DFT results

## Pb4CdS3Se2 (space group No. 107), (100) slab, 4.2 Å thick film
hybrid DFT (HSE06) results
calculated band gap: 2.44 eV

## BaO4 (space group No. 15)
mBEEF results
remark: doubtful: it includes the strain energy of another functional's geometry
ΔHf: -1.19 eV/atom

## FeCo3Pd2 (space group P-3m1), (10-10) surface, 9.0 Å film
hybrid DFT (HSE06) results
remark: doubtful: it includes the strain energy of another functional's geometry
γ_surf: 1.60 J m⁻²

## AsSe2 (space group No. 12), isolated sheet, 1-layer
HSE06+D3 results
ionisation energy: 5.35 eV

## InAl2NP2 (space group Imm2), (100) surface, 9.4 Å film
DFT (LDA) results
remark: doubtful: it includes the strain energy of another functional's geometry
γ_surf: 1.06 J m⁻²

## Sr4Zn2AlSi5 (space group P-6m2), neutral Si vacancy (site 2 of 4), 36-atom cell
DFT-PBEsol results
mean density of states in a window of roughly ±0.4 eV centred on EF: 0.360 states/eV per atom

## GaSe2 (space group No. 2), isolated sheet, number of layers: 4
rVV10 results
CBM effective mass: 0.26 m_0

## Y6LuGaO (space group No. 216)
DFT-PBEsol results
mean density of states in a window of roughly ±0.4 eV centred on EF: 1.024 states/eV per atom
formation energy referenced to the Fm-3m phases of Y6Ga2O and Y6Lu2O: 46.10 meV per atom

## Cu2BiO4 (space group No. 15), Sb-on-Bi substitution (Sb_{Bi}), 1 out of 4
AM05 results
remark: doubtful: it includes the strain energy of another functional's geometry
substitutional energy: 0.01 eV

## PtAu2Cu4 (space group No. 139)
WC results
mean density of states in a window of roughly ±0.4 eV centred on EF: 0.323 states/eV per atom

## K2AsHF6 (space group No. 1), neutral missing F atom (v_{F}) (site 2 of 6), 30 atoms/cell
N12 results
total spin magnetic moment of the cell: 1 μ_B
largest local magnetic moment (spin contribution): 0.414 μ_B

## HfFe4Pt (space group No. 216), neutral antisite Pt on the Fe sublattice (Pt_{Fe}), 24 atoms/cell
HSE12s results
mean density of states in a window of roughly ±0.4 eV centred on EF: 0.371 states/eV per atom
spin polarization P close to the Fermi level: -31.45 %
total spin magnetic moment of the cell: 46.16 μ_B
largest local magnetic moment (spin contribution): 3.349 μ_B